Simulation summary

We ran HSE on Mn on Ga's site next to interstitial H in wurtzite GaN (P63mc) and found that its charge-state transition level (+/2+) referenced to the VBM is 0.22 eV, its charge-state transition level (+/2+) under the CBM is 2.97 eV, its charge-state transition level (0/+) referenced to the VBM is 1.08 eV and its donor ionization energy (0/+) is 2.11 eV.
We ran HSE on an Al_Si center in monoclinic Cu2SiTe3 (#9) and found that its acceptor ionization energy (−/0) is 0.03 eV and its charge-state transition level (−/0) under the CBM is 0.84 eV.
When the H_i-Ge_La complex in hexagonal lanthanum oxide (#164) is calculated with r²SCAN (remark: the host may rearrange around Ge_La–H_i(0); the host may rearrange around Ge_La–H_i(-2)), the charge-state transition level (2−/0) referenced to the VBM is 3.02 eV.
When a F_Se center in tetragonal ZnBeSe2 (#122) is calculated with r2SCAN with HSE06 band edges, the charge-state transition level (−/+) referenced to the VBM is 1.99 eV and the charge-state transition level (−/+) under the CBM is 1.62 eV.
When P on Si's site in Na2HfSi2O7 (P-1) (site 2i at 0.19 0.56 0.66) is calculated with r2SCAN with HSE06 band edges, the charge-state transition level (−/+) referenced to the VBM is 4.91 eV and the charge-state transition level (−/+) under the CBM is 1.57 eV.
We ran HSE on Be on Al's site in Mg3Al14O24 (Cm) (site 2a at 0.67 0 0.67) (remark: further charges may be stable) and found that its acceptor ionization energy (−/0) is 1.06 eV and its charge-state transition level (−/0) under the CBM is 5.37 eV.
When a Na_In center in bixbyite indium oxide (site 24d at 0.28 0 0.25) is calculated with DD-RSH-CAM (remark: further charges may be stable), the charge-state transition level (+/2+) referenced to the VBM is 1.27 eV, the charge-state transition level (+/2+) under the CBM is 2.43 eV, the charge-state transition level (0/+) referenced to the VBM is 2.10 eV, the donor ionization energy (0/+) is 1.59 eV, the acceptor ionization energy (−/0) is 2.31 eV and the charge-state transition level (−/0) under the CBM is 1.39 eV.
When a Ti_i center in monoclinic Hf2TiS6 (#12) is calculated with r2SCAN+rVV10 with HSE06 band edges (remark: further charges may be stable), the charge-state transition level (3+/4+) referenced to the VBM is 1.23 eV, the charge-state transition level (3+/4+) under the CBM is 0.08 eV, the charge-state transition level (2+/3+) referenced to the VBM is 1.26 eV, the charge-state transition level (2+/3+) under the CBM is 0.04 eV, the charge-state transition level (+/2+) referenced to the VBM is 1.29 eV and the charge-state transition level (+/2+) under the CBM is 0.02 eV.
We ran r2SCAN with HSE06 band edges on a P_i center in chalcopyrite magnesium germanium phosphide and found that its charge-state transition level (+/3+) referenced to the VBM is 0.06 eV, its charge-state transition level (+/3+) under the CBM is 2.05 eV, its charge-state transition level (0/+) referenced to the VBM is 0.80 eV, its donor ionization energy (0/+) is 1.30 eV, its acceptor ionization energy (−/0) is 1.13 eV and its charge-state transition level (−/0) under the CBM is 0.98 eV.
We ran r2SCAN with HSE06 band edges on Sc on V's site in ScVO4 (Cmcm) and found that its charge-state transition level (3+/4+) referenced to the VBM is 0.18 eV and its charge-state transition level (3+/4+) under the CBM is 4.45 eV.
When Li on Sr's site in Sr2ZnMoO6 (I4/m) is calculated with DD-RSH-CAM, the charge-state transition level (−/+) referenced to the VBM is 2.03 eV and the charge-state transition level (−/+) under the CBM is 2.67 eV.
When a Vac_Ag center in cubic Ag3Sn2Ge3P6 (#217) is calculated with HSE, the acceptor ionization energy (−/0) is 0.02 eV and the charge-state transition level (−/0) under the CBM is 0.48 eV.
We ran r2SCAN with HSE06 band edges on an Al_Sn center in monoclinic Cu2HgSnSe3S (#8) and found that its acceptor ionization energy (−/0) is 0.07 eV and its charge-state transition level (−/0) under the CBM is 0.34 eV.
We ran r2SCAN+rVV10 with HSE06 band edges on a S_F center in monoclinic AsSF (#11) and found that its acceptor ionization energy (−/0) is 1.37 eV and its charge-state transition level (−/0) under the CBM is 2.07 eV.
When an Al_Ge center in γ-magnesium orthogermanate is calculated with r2SCAN with HSE06 band edges (remark: further charges may be stable), the acceptor ionization energy (−/0) is 1.85 eV and the charge-state transition level (−/0) under the CBM is 3.37 eV.
We ran r2SCAN with HSE06 band edges on B on Ge's site in Ge7Si25 (P1) (site 1a at 0.87 0.37 0.75) and found that its acceptor ionization energy (−/0) is 0.03 eV and its charge-state transition level (−/0) under the CBM is 1.03 eV.